First-principles data

formula; space group; system; functional; remark; result
bare Co(0001) slab; -; "surface Co atom (bonded to H and 9 Co, and to P of the adsorbate; 0.1 Å above the adsorbate-free surface's top heavy atom; one of 2 alike) beside reacted PH3 (split into PH2 (on Co) and H (on Co)), 1.19 nm⁻² coverage"; RPBE ΔSCF on r2SCAN+rVV10 geometries; "its lab check passed, but had no case like this; other products may be lower; about the mean of a spin-split line"; core-level Co 2p3/2 binding-energy shift (relative to the substrate's own line) -0.03 eV
gas-phase dissociation GaH2(OMe) → GaH2 + OCH3; -; -; B2GP-PLYP-D3(BJ)//ωB97X-D3(BJ); not checked against measurements; bond dissociation energy at 0 K 4.08 eV
copper interstitial in amorphous Zn2SiO4; -; q = +1, midgap Fermi level, mean over the most stable site in each supercell; DFT-r2SCAN; "not checked against measurements; a learned potential made the glass"; "solution energy (against bulk Cu) 0.37 eV; solution energy (against a free Cu atom) -3.53 eV"
isolated system of one neutral gallium atom and one neutral molybdenum atom; -; lowest electronic state found, relative to the separated-atom limit; scalar-relativistic CCSD(T); not checked against measurements; "interaction energy (1 Å apart) 142.6 eV; interaction energy (1.1 Å apart) 92.27 eV; interaction energy (1.2 Å apart) 60.09 eV; interaction energy (1.3 Å apart) 39.38 eV; interaction energy (1.4 Å apart) 25.36 eV; interaction energy (1.5 Å apart) 16.20 eV"
initially bare m-ZrO2(-111) after adsorption of 10.5 HCl/nm²; -; 1.33 nm² slab cell; r2SCAN+rVV10; a rebuilt layer, which a real surface needn't reach; "mean Bader charge before the modification (surface O bonded to 1 H of the added atoms) -1.36 e; mean Bader charge after the modification (surface O bonded to 1 H of the added atoms) -1.34 e; mean length of the intact back bonds to Zr before the modification (surface O bonded to 1 H of the added atoms) 2.212 Å; mean length of the intact back bonds to Zr after the modification (surface O bonded to 1 H of the added atoms) 2.273 Å"
amorphous multicomponent oxide with In, Ga and Zn cations in a mole ratio of 2:1:1; -; "Ga atom (bonded to 4 O; 3.00 Å from the defect) at an O vacancy holding one H (charge -1; as H on metal; the missing O was bonded to 3 In and 1 Ga; nearest metals In at 1.8 Å, In at 2.4 Å, Ga at 2.6 Å, In at 3.5 Å and In at 3.6 Å)"; DFT-r2SCAN; "such values missed their lab check; a learned potential made the glass; it may ionize in a larger cell; metals trap two of the electrons, and in HSE06 such forms are almost never as stable as charge +1; includes a lasting rearrangement of the glass"; "quadrupole coupling C_Q of ⁷¹Ga 25.3 MHz; field-gradient asymmetry η 0.60"
MnP-type NiSi; Pnma, orthorhombic; complex formed by a substitutional zinc impurity at the nickel site and a nickel vacancy defect, most stable configuration on the diffusion path; DFT-r2SCAN; "a rival form or path lies close; not checked against measurements"; relaxation volume 0.8 Å³
amorphous multicomponent oxide with In, Ga and Zn cations in a mole ratio of 1:3:6; -; "Zn atom (bonded to 4 O; 3.11 Å from the defect) at interstitial H (charge +1; as a hydroxyl; nearest metals Zn at 2.5 Å, Zn at 2.5 Å, Zn at 2.5 Å, In at 2.6 Å and Zn at 3.1 Å)"; DFT-r2SCAN; "not checked against measurements; a learned potential made the glass; without the cell's charged background, about 0.2 eV higher per unit of positive charge; with the core hole its sign may differ"; "initial-state Zn 1s binding-energy shift (relative to its element's mean in the defect-free film) -0.03 eV; initial-state Zn 1s binding-energy shift (relative to the same atom without the defect) 0.01 eV"
aqueous equilibrium [TeO(OH)5]⁻ + C2H2O4 ⇌ [TeO(C2O4)(OH)3]⁻ + 2 H2O; -; ligand, in any protonation state: oxalate; PBE0-D3(BJ)/SMD//B3LYP-D4 with 12 explicit outer waters; not checked against measurements, and ωB97M-V/SMD's mean absolute error on binding constants is 1.8 log units; log10 of the equilibrium constant at 25 °C 3.7
AlH₃F* + RuF₄* → RuHF₄* + AlH₂F* on Ru(0001); -; -; r2SCAN+rVV10//rev-vdW-DF2; this method puts whole depositions too far uphill; reaction energy (each species adsorbed separately) 0.51 eV
bare GaN(11-20) surface; -; neutral C atom on N's site, in-plane supercell area 1.14 nm²; HSE06-D3(BJ)//r2SCAN+rVV10; r2SCAN+rVV10 missed its lab check; "segregation energy from the fifth atomic layer to the top atomic layer (negative if favourable) -1.00 eV; segregation energy from the fifth atomic layer to the second atomic layer (negative if favourable) -0.26 eV; segregation energy from the fifth atomic layer to the third atomic layer (negative if favourable) -0.22 eV; segregation energy from the fifth atomic layer to the fourth atomic layer (negative if favourable) 0.05 eV"
non-crystalline SiO2 carrying 4.1 OH per nm² of surface; -; "P atom (in a molecule with no bond to the surface; bonded to 3 O and C) of intact adsorbed BuPO3H2, 0.69 nm⁻² coverage"; PBEsol ΔSCF on r2SCAN+rVV10 geometries; "not checked against measurements; one small patch, and a learned potential made the glass; the surface is metastable, as it has a lower form"; core-level P 2p3/2 binding-energy shift (relative to P bonded to 3 O and C in gaseous BuPO3H2) 0.11 eV
W(110) (clean surface); -; "reaction Hf(NEtMe)4 → C12H31HfN4* + H* (by C-H scission; Hf(NEtMe)4 = tetrakis(ethylmethylamido)hafnium) at a full inhibitor layer of pyridine (bound by pyridine → C5H4N* + ½ H2; 4.7 per nm²), 1.48 nm² surface unit cell, gas-phase pressure of 10 Pa"; transition-state theory on r2SCAN+rVV10; "not checked against measurements; an unconfirmed saddle; the inhibitors move aside, over an unknown barrier; with estimated vibrations"; "Arrhenius activation energy of the reaction from the adsorbed state (250 °C) 1.93 eV; log10 of the prefactor of the reaction from the adsorbed state in s⁻¹ (250 °C) 9.4; log10 of the rate constant of the reaction from the adsorbed state in s⁻¹ (250 °C) -9.2; log10 of the reverse rate constant in s⁻¹ (250 °C) 3.1; log10 of the reaction probability per collision (250 °C) -23.5"
gadolinium-doped Hf0.5Zr0.5O2 in the polar Pca2_1 phase, Gd on 6.25% of cation sites with compensating V_O on 1.56% of O sites; -; no applied stress, one quasirandom Hf15Zr15Gd2O63 supercell, single-domain homogeneous reversal, Pbcm-mediated, O crossing from one side of the cation planes to the other; HSE06 on r2SCAN+rVV10 geometries; not checked against measurements; switching barrier 172.0 meV per formula unit
wurtzite BeO; -; substitutional phosphorus impurity at the beryllium site, q = +3; r2SCAN + T-matrix; "not checked against measurements; the defect's scattering is probably a little low; a weak resonance can come from the cell's size"; resonant phonon-scattering frequency 7.3 THz
reaction of Ti(N(CH3)2)2Cl2* with AlI2* to form Ti(N(CH3)2)2Cl* and AlClI2* on Al-terminated Al3Ti(110); -; -; rev-vdW-DF2; "this method missed its lab check; further bonds break past the saddle"; activation barrier from the separately adsorbed reactants 0.55 eV
aqueous cleavage of the Ga-N bond of Ga(OH)2(H2O)-NHGa(OH)2(H2O) (a cluster model of GaN) by oxalic acid; -; with 3 extra explicit water molecules and 1 M etchant, route where the new group first attaches to the metal; ωB97M-V/C-PCM//B3LYP-D4; "this method missed its lab check; in ωB97M-V/SMD it lies below a neighboring minimum, so is no barrier from that side; the vibrations don't confirm a saddle; includes the metal's uptake of water; the metal may hold too few waters; forms with a further bridge, which can be much lower, were left out"; Gibbs energy of the first transition state relative to the separated reactants (Ga-O forms, 25 °C) 4.0 kJ/mol
cubic La4Pb3; I-43d, cubic; r2SCAN lattice parameters and atomic positions; LAK + Boltzmann transport with a constant relaxation time; "the same calculation in r2SCAN missed its lab check on Hall coefficients for a constant mean free path; its Fermi surface is small, so slight doping could change this greatly; it has a gap, or nearly one, in some functional, so may be no metal; the mean Hall coefficient's sign depends on the scattering that is assumed"; ordinary weak-field Hall coefficient at 295 K (negative if electron-like) 351 ×10⁻¹⁰ m³/C
non-crystalline Al2O3 with 7.2 surface OH groups per square nanometer; -; "reaction O-H* + MoO2Cl2 → O-MoO2Cl* + HCl at a full inhibitor layer of hexamethyldisilazane (bound by SiMe3(NHSiMe3) + H* → SiC3H9* + SiC3H11N; 2.7 per nm²), less one molecule per cell,, in-plane cell area 1.11 nm²"; r2SCAN+rVV10; "one patch of a glass that a learned potential made; the slab has a lower form"; "Bader charge of the reacting O atom at the transition state -1.33 e; Bader charge of the reacting H atom at the transition state 0.49 e; Bader charge of the reacting Mo atom at the transition state 2.56 e; Bader charge of the reacting Cl atom at the transition state -0.53 e"
monoclinic HfO2; P2_1/c, monoclinic; baddeleyite phase, a < b < c, β = 100°, uniaxial compression along [001], all other stress components relaxed; DFT-r2SCAN; -; "transverse strain (perpendicular to the load and to [010], at 0.8% compressive strain) 0.0 %; transverse strain (perpendicular to the load and to [010], at 2% compressive strain) 0.1 %; transverse strain (perpendicular to the load and to [010], at 4% compressive strain) 0.2 %; transverse strain (perpendicular to the load and to [010], at 6% compressive strain) 0.4 %; transverse strain (perpendicular to the load and to [010], at 8% compressive strain) 0.7 %; transverse strain (perpendicular to the load and to [010], at 10% compressive strain) 1.0 %"
gaseous MoCl3(NEt2); -; name: trichloro(diethylamido)molybdenum; binary-encounter-Bethe (BEB) theory on Hartree-Fock orbitals with an ωB97M-V threshold; "not checked against measurements; Hartree-Fock's electronic state may differ from DFT's"; "total electron-impact ionization cross section at 50 eV 23.4 Å²; total electron-impact ionization cross section at 70 eV 25.0 Å²; total electron-impact ionization cross section at 100 eV 24.5 Å²; total electron-impact ionization cross section at 200 eV 19.5 Å²; total electron-impact ionization cross section at 500 eV 11.4 Å²; total electron-impact ionization cross section at 1000 eV 6.93 Å²"
zinc-blende BP; F-43m; Si on B's site, charge +1, no free-carrier scattering, 1e20 defects/cm³; r2SCAN + T-matrix and Boltzmann transport; this method missed its lab check on dopants that give free carriers; "lattice thermal conductivity at 300 K (free paths limited by boundaries to 20 nm) 28.9 W/(m K); lattice thermal conductivity at 300 K (free paths limited by boundaries to 100 nm) 71.9 W/(m K); lattice thermal conductivity at 300 K (free paths limited by boundaries to 1000 nm) 157 W/(m K)"
amorphous-phase In2O3; -; "O atom (bonded to 3 In; 2.76 Å from the defect) at interstitial H (charge -1; as H on metal; nearest metals In at 1.9 Å, In at 2.0 Å, In at 2.9 Å, In at 3.1 Å and In at 3.1 Å)"; DFT-r2SCAN; "such values missed their lab check; a learned potential made the glass; usually not the lowest form at this charge"; "quadrupole coupling C_Q of ¹⁷O 5.23 MHz; field-gradient asymmetry η 0.43"
reaction Al(CH3)(Cp)* → Al(Cp)* + CH3* on Al/Co-terminated CoAl(110); -; -; harmonic transition-state theory on RPBE//rev-vdW-DF2; -; "log10 of the forward rate constant in s⁻¹ (200 °C) -2.5; log10 of the forward rate constant in s⁻¹ (300 °C) 0.0; log10 of the forward rate constant in s⁻¹ (400 °C) 1.7; log10 of the backward rate constant in s⁻¹ (300 °C, per site at unit coverages) -2.5"